crystal & space group & theory & result \\
\hline
Pd9Cu2Te & No. 123 & r2SCAN & nearest neighbours (Pd–Cu) 2.69 Å; nearest neighbours (Pd–Pd) 2.70 Å; nearest neighbours (Pd–Te) 2.79 Å \\
Ca6Pb2NF & No. 225 & r2SCAN & nearest neighbours (Ca–N) 2.36 Å; nearest neighbours (Ca–F) 2.55 Å; nearest neighbours (Ca–Pb) 3.48 Å \\
Ba2MnInSe5 & No. 36 & r²SCAN+rVV10 & nearest neighbours (Mn–Se) 2.40 Å; nearest neighbours (In–Se) 2.63 Å; nearest neighbours (Ba–Se) 3.23 Å \\
PtS2 & No. 14 & r²SCAN+rVV10 & nearest neighbours (S–S) 2.13 Å; nearest neighbours (Pt–S) 2.31 Å \\
CeS3 & No. 63 & r²SCAN+rVV10 & nearest neighbours (S–S) 2.05 Å; nearest neighbours (Ce–S) 2.79 Å \\
Ti6PtSb2 & No. 189 & r2SCAN & nearest neighbours (Ti–Pt) 2.55 Å; nearest neighbours (Ti–Sb) 2.79 Å \\
C16H14O6Zn & P21 & r²SCAN+rVV10 & nearest neighbours (H–O) 0.98 Å; nearest neighbours (H–C) 1.08 Å; nearest neighbours (C–O) 1.25 Å; nearest neighbours (C–C) 1.38 Å; nearest neighbours (Zn–O) 1.95 Å \\
HoTaO4 & P2/c & r2SCAN & nearest neighbours (Ta–O) 1.87 Å; nearest neighbours (Ho–O) 2.27 Å \\
Ba3Ir2NbO9 & No. 194 & r2SCAN & nearest neighbours (Nb–O) 1.99 Å; nearest neighbours (Ir–O) 2.04 Å; nearest neighbours (Ba–O) 2.83 Å \\
La2RuIr3Sb4 & No. 115 & r2SCAN & nearest neighbours (Ir–Sb) 2.60 Å; nearest neighbours (Ru–Sb) 2.66 Å; nearest neighbours (La–Sb) 3.44 Å \\
LaAu2Zn4 & P42/mnm & r2SCAN & nearest neighbours (Au–Zn) 2.59 Å; nearest neighbours (La–Au) 3.16 Å \\
Y2PSe & No. 59 & r2SCAN & nearest neighbours (Y–P) 2.74 Å; nearest neighbours (Y–Se) 2.86 Å \\